- Si2CGe in Fmm2: SevenNet-0 (machine-learned potential) enthalpy of formation 0.37 eV per atom
- Ag2Cu2TiS4 in I-42m, no. 121: WC (remark: doubtful: it includes the strain energy of another functional's geometry) enthalpy of formation -0.56 eV per atom
- ordered TiMoGe0.5Si0.5 in P4mm, no. 99: LAK (remark: doubtful: it includes the strain energy of another functional's geometry) enthalpy of formation -0.41 eV per atom
- BaPtZnIn in R3m, no. 160: DFT-HSE06 enthalpy of formation -0.64 eV per atom
- ordered TaW0.5Mo0.5C2 in Amm2, no. 38: optB88-vdW enthalpy of formation -0.25 eV per atom
- ordered AgInS0.5Se1.5 in C2, no. 5: PET-OMAD-S (machine-learned potential) enthalpy of formation -0.38 eV per atom
- Ti3Al5 in Fmm2, no. 42: AM05 enthalpy of formation -0.22 eV per atom
- CoAg5 in P4/mmm, no. 123: vdW-DF-C09 (remark: doubtful: it includes the strain energy of another functional's geometry) enthalpy of formation 0.20 eV per atom
- LuAlCO in P6_3mc, no. 186: DFT-PBEsol enthalpy of formation -1.73 eV per atom
- ordered Lu2Se1.5S1.5 in Pmc2_1, no. 26: vdW-DF-C09 (remark: doubtful: it includes the strain energy of another functional's geometry) enthalpy of formation -2.05 eV per atom
- NbPt2 in Immm: LAK (remark: doubtful: it includes the strain energy of another functional's geometry) enthalpy of formation -0.76 eV per atom
- ordered In0.2Ga0.8N in I-4, no. 82: PET-OMAD-S (machine-learned potential) enthalpy of formation -0.47 eV per atom
- In6P4SbAs in Cm, no. 8: DFT-PBEsol enthalpy of formation -0.15 eV per atom
- ScRhAu2 in P4/mmm, no. 123: DFT (LDA) enthalpy of formation -0.74 eV per atom
- V2InN in P6_3/mmc, no. 194: r2SCAN+rVV10 enthalpy of formation -0.74 eV per atom
- ScPtAg in I4mm, no. 107: DFT-PBEsol enthalpy of formation -0.72 eV per atom